a pair of neutral K and Se atoms in vacuum (lowest electronic state found, positive when Se carries the partial positive charge) was studied in scalar-relativistic r2SCAN, where its dipole moment with the atoms 0.2 Å apart equals -0.54 D, its dipole moment with the atoms 0.25 Å apart equals -1.26 D, its dipole moment with the atoms 0.3 Å apart equals -2.79 D, its dipole moment with the atoms 0.35 Å apart equals -3.45 D, its dipole moment with the atoms 0.4 Å apart equals -3.99 D and its dipole moment with the atoms 0.45 Å apart equals -1.18 D. Within PBE0-D3(BJ), gaseous SiCl4(SMe2) is found to have a μ of 1.57 D, a highest occupied molecular orbital (HOMO) energy of -6.35 eV, a calculated HOMO-LUMO energy gap of 5.54 eV, an E_ZPE of 219.8 kJ/mol, a standard entropy S° at 298 K of 491 J/(mol K) and a harmonic wavenumber of the strongest infrared band of 604 cm^-1. gaseous SO(OH) (name: hydroxooxosulfur) was studied in ωB97M-V without VV10//ωB97X-D3(BJ), where its dipole moment μ equals 1.26 D. Within PBE0-D3(BJ), gaseous BCl2(NEt2) is found to have a μ of 3.25 D, a highest occupied molecular orbital (HOMO) energy of -7.43 eV, a calculated HOMO-LUMO energy gap of 7.15 eV, an E_ZPE of 387.6 kJ/mol, a standard entropy S° at 298 K of 408 J/(mol K) and a harmonic wavenumber of the strongest infrared band of 1535 cm^-1. gaseous Zn(OMe)2 was studied in PBE0-D3(BJ), where its μ equals 1.25 D, its highest occupied molecular orbital (HOMO) energy equals -7.48 eV, its calculated HOMO-LUMO energy gap equals 6.46 eV, its E_ZPE equals 217.2 kJ/mol, its standard entropy S° at 298 K equals 368 J/(mol K) and its harmonic wavenumber of the strongest infrared band equals 1131 cm^-1. Within ωB97X-D3(BJ), gaseous W(OOH)F5 is found to have a μ of 3.33 D. gaseous IrF2(OH) (name: difluoro(hydroxo)iridium) was studied in ωB97M-V without VV10//ωB97X-D3(BJ), where its dipole moment μ equals 1.31 D. a pair of neutral C and Nb atoms in vacuum (lowest electronic state found, positive when Nb carries the partial positive charge) was studied in scalar-relativistic r2SCAN, where its dipole moment with the atoms 0.9 Å apart equals 2.78 D, its dipole moment with the atoms 1 Å apart equals 1.96 D, its dipole moment with the atoms 1.1 Å apart equals 3.01 D, its dipole moment with the atoms 1.2 Å apart equals 3.78 D, its dipole moment with the atoms 1.3 Å apart equals 4.46 D and its dipole moment with the atoms 1.4 Å apart equals 5.02 D.